DFT results

| crystal | space group | theory | remark | formation energy [eV per atom] |
|---|---|---|---|---|
| AuSrP | I4₁md | SG4 | doubtful: it includes the strain energy of another functional's geometry | -0.86 |